r²SCAN predicts that ordered In₀.₆Ga₀.₄P₀.₆Sb₀.₄ in No. 160 (+2% [1-100] uniaxial strain) has an energy relative to the unstrained cell of 2.676 meV/atom and a uniaxial stress, positive in tension of 1.583 GPa. HSE06 predicts that CaPdAgZn in No. 160 has a density of states within about 0.2 eV of the Fermi level of 0.336 states/eV per atom and a mean Fermi velocity of 9.758 10⁵ m/s. PBEsol predicts that Y2TeSeF2 in C2/m has a hole mass (harmonic mean over directions) of 0.316 m_e, a shear modulus (Hill average) of 25.23 GPa, a Young's modulus (Hill average) of 67.30 GPa, a highest zone-centre vibration of the computed cell of 433.2 cm⁻¹, an energy of mixing from YSeF and YTeF in the R-3m structure of 8.894 meV/atom and a Poisson's ratio (Hill average) of 0.334. r²SCAN predicts that FeCo₂In₃Ga in No. 12 (remark: doubtful: the reference from which the result counts may be unsound) has an energy of mixing from FeCo2In4 and FeCo2Ga4 in the I4/mmm structure of 6.265 meV/atom. LDA gives LiYAuIn in No. 216 a volume of 18.7 Å³ per atom. In the lab, unstrained Bi2Se3 (R-3m) shows a band gap of 0.3 eV (298 K). HSE06+D3(BJ) predicts that paraguanajuatite (dibismuth triselenide) (under uniaxial strain of -4.5% in the [0001] direction, other dimensions fixed) has a calculated smallest direct gap of 0.339 eV. r²SCAN gives Zn₂NiCu in No. 123 a phonon-limited resistivity at 300 K of 5.1 μΩ cm. PET-OMAD-S (machine-learned potential) predicts that ScB₃N₄ in No. 215 has a volume of 7.7 Å³ per atom. HSEsol gives Ti4Ni4In2BiSb in I-4 (-1.5% biaxial strain in the (001) plane, other dimensions held) a calculated smallest direct gap of 0.584 eV, an energy relative to the unstrained cell of 8.370 meV/atom and a mean in-plane stress, positive in tension of -5.540 GPa. PET-MAD-S 1.6 (machine-learned potential) gives IrPd₇ in No. 225 a formation energy of 0.06 eV per atom. r²SCAN predicts that Ru₂AgCu₃ in No. 38 has a lowest optical phonon at the zone centre (negative if imaginary) of 55.22 cm⁻¹. PBEsol gives Tl₂MgGeS₄ in No. 121 (remark: doubtful) a mean electronic relative permittivity of 7.910 and a long-wavelength refractive index (mean over directions) of 2.812. PBEsol predicts that ScInO₃ in No. 194 has a volume of 12.8 Å³ per atom. r2SCAN+rVV10 predicts that Co₂AgAl in No. 156 (+2% [1-100] uniaxial strain) has a magnetic moment of 0.91 μB per atom. Experimentally, unstrained ZnS (sphalerite, F-43m) has a static permittivity of 8.3 (mineral). r²SCAN predicts that zinc blende ZnS (-2% [001] uniaxial strain) has a static dielectric constant of 8.5. PET-OMat-S (machine-learned potential) gives Ni₂SnSb in No. 187 an elastic constant C44 of 69.44 GPa, a Poisson's ratio (Hill average) of 0.322, a longitudinal speed of sound in a polycrystal of 4.512 km/s, a transverse speed of sound in a polycrystal of 2.314 km/s and an elastic Debye temperature of 298.1 K. r²SCAN gives ordered PbS₀.₄Se₀.₆ in No. 160 a formation energy of -0.49 eV per atom. PBEsol gives Ag₂TlPBr₆ in No. 148 a hole mass (harmonic mean over directions) of 0.449 m_e, a shear modulus (Hill average) of 7.23 GPa, a Young's modulus (Hill average) of 18.31 GPa, an elastic constant C11 of 30.34 GPa and an elastic constant C12 of 13.11 GPa. optPBE-vdW predicts that CaMg₂Al₂Se₆ in No. 1 has a formation energy of -1.21 eV per atom. Stillinger-Weber (force field) gives ordered Cd₀.₂Zn₀.₈Se₀.₈Te₀.₂ in No. 44 (pressurized to 1 GPa) a lowest optical phonon at the zone centre (negative if imaginary) of 49.24 cm⁻¹. HSE06 gives AgInGa in No. 46 (lattice parameters set to AgInSn values) a density of states within about 0.2 eV of the Fermi level of 0.380 states/eV per atom. SCAN+rVV10 gives Hf₂Ti₃Ir in No. 166 a formation energy of -0.52 eV per atom. r²SCAN gives BePb₄SSe₄ in No. 160 (remark: without LO-TO splitting) a highest zone-center phonon of 385 cm⁻¹. WC gives BaNi₃ in No. 166 (-1% [0001] uniaxial strain) a calculated band gap of 0.00 eV.